First-principles data

crystal	symmetry	system	measured	method	remark	work function [eV]
Hf<sub>2</sub>MoRu	P4/mmm	(110) face, 4.6 Å film	-	HSEsol	-	3.96
ScTe<sub>4</sub>	-	(100) surface slab, about 13 Å thick, with S for the outermost Te	-	LDA+SOC	doubtful	5.52
Mo<sub>6</sub>Ni<sub>7</sub>	R-3m	(10-11) face, 12.1 Å film	-	DFT-LDA	-	4.31
L12 CrPt<sub>3</sub>	Pm-3m	(311) face, 3.5 Å film	-	vdW-DF-cx	-	4.92
RhAl<sub>6</sub>Ge<sub>2</sub>	P-62m	(10-10) face, 11.6 Å film	-	r2SCAN+SOC	-	3.83
HfN	P6<sub>3</sub>/mmc	(10-10) face, 5.4 Å film	HfN (Fm-3m): work function 3.7 eV	r²SCAN	-	3.99
LaPt<sub>3</sub>Al<sub>2</sub>	Cmcm	(110) face, 12.7 Å film	-	rev-vdW-DF2	-	3.87
Zr<sub>2</sub>Se	P6<sub>3</sub>/mmc	(11-20) face, 6.9 Å film	-	BEEF-vdW	-	3.79
CoCu<sub>3</sub>	P-6m2	(11-20) face, 6.2 Å film	-	r²SCAN	-	4.43
ordered Zr<sub>0.75</sub>Ti<sub>0.25</sub>As	P3m1	(11-20) face, 7.5 Å film	-	r2SCAN+SOC	-	4.12
MnIr<sub>3</sub>	P-6m2	(11-20) face, 6.7 Å film	-	r²SCAN	doubtful	4.56
Pd<sub>2</sub>Au<sub>5</sub>Ag<sub>2</sub>	-	(001) surface slab, about 8 Å thick (on the ordered crystal's own axes), with Hg for the outermost Au	-	rev-vdW-DF2	-	4.63